First-principles data

Within HSE06 hybrid DFT, pyrite-type iron ditelluride is found to have a calculated smallest direct gap of 1.067 eV. The neutral Vac_Ga defect (next to 1 In and 3 S) in trigonal In4Ga4S3Se5 (#156) (vs. pure elements, 48 atoms/cell) was studied in r2SCAN+rVV10 (remark: doubtful: it includes the strain energy of another functional's geometry), where its defect formation energy equals 2.6 eV. The Hf_Lu defect in cubic Lu4NiGa12 (#229) (1 out of 8) was studied in r2SCAN-L (remark: doubtful: it includes the strain energy of another functional's geometry), where its substitution energy equals 1.0 eV. orthorhombic Ta2MoVS8 (#25) was studied in HSEsol, where its largest spin moment on one atom equals 1.461 μB. tetragonal Ir3PtGa4(110) surface (#123) (6.2 Å slab) was studied in HISS, where its calculated band gap equals 0.0 eV. tetragonal ScTiNi2(110) surface (#123) (4.3 Å slab) was studied in DFT (PBEsol), where its work function equals 3.6 eV. The (11-20) surface of Cd3S2Te (P3m1) (10.7 Å film) was studied in DFT (PBEsol), where its ionization potential equals 5.4 eV. Within r2SCAN+D3(BJ)-ATM, orthorhombic V5Al(100) surface (#65) (8.6 Å slab) is found to have a surface energy of 2.9 J/m². A neutral H vacancy in CaMnAsH (P4/nmm) (32-atom cell, from the pure elements) was studied in r2SCAN meta-GGA, where its defect formation energy equals 0.6 eV. Within DFT (PBEsol), La3Au3As2PH3 (R3) is found to have a volume of 18 Å³ per atom. Within HSE06+D3(BJ), a 2D form of monoclinic HfZrS2Te2 (#8) (1L) (remark: doubtful: it includes the strain energy of another functional's geometry) is found to have an energy of formation of -1.3 eV per atom. Within PBEsol+DMFT, tetragonal Mn2GaGe(110) surface (#107) (3.8 Å slab) is found to have a calculated band gap of 0.0 eV. Within rSCAN, the Zr_Ti defect in cubic Ti6Rh7Al16 (#225) (1 out of 6) is found to have a density of states within about 0.4 eV of the Fermi level of 0.525 states/eV per atom. rhombohedral Ba3SbO6 (#148) was studied in HSE06 hybrid DFT, where its density of states within about 0.4 eV of the Fermi level equals 0.557 states/eV per atom. A neutral Sn vacancy (next to 2 C) in Sn2Ge5C (Pm) (32-atom cell) was studied in r2SCAN meta-GGA, where its largest shift of a host atom equals 0.546 Å. Within HSE06 hybrid DFT, the neutral Zn_Zr defect in trigonal Zr3PtNi2Zn3 (#157) (27-atom simulation cell) is found to have a density of states within about 0.4 eV of the Fermi level of 0.517 states/eV per atom. Within HSE06 hybrid DFT, SrZn3Ga9 (C2/m) is found to have an energy of formation of -0.1 eV per atom. The (100) surface of ZrCoPt2 (I4/mmm) (7.8 Å film) was studied in DFT-LDA, where its density of states within about 0.2 eV of the Fermi level equals 1.055 states/eV per atom, its spin polarisation near the Fermi level equals -43.83 % and its largest spin moment on one atom equals 1.744 μB. The neutral Vac_In defect (site 1 of 4) in triclinic In4Ga2P3Sb3 (#1) (vs. pure elements, 36 atoms/cell) was studied in SOGGA (remark: doubtful: it includes the strain energy of another functional's geometry), where its defect formation energy equals 2.3 eV. trigonal Ta3NbTi2C6 (#156) was studied in DFT (PBEsol), where its lattice constant a equals 3.112 Å and its lattice constant c equals 15.21 Å. Within DFT (PBEsol), ZrPdSn (Pnma) is found to have a bulk modulus of 127 GPa. Within DFT (PBEsol), rhombohedral RaRhF6(11-20) surface (#166) (11.4 Å slab) is found to have a surface energy of 0.2 J/m². Ga substituting for In in Mg2TiRh4In (P4/mmm) (1 in 4) was studied in r2SCAN+D3(BJ), where its density of states within about 0.4 eV of the Fermi level equals 0.254 states/eV per atom. Within TM, the Pb_In defect in cubic Fr2AgInCl6 (#225) (1 out of 4) (remark: doubtful) is found to have a net spin moment of the cell of 0.250 μB and a largest spin moment on one atom of 0.029 μB.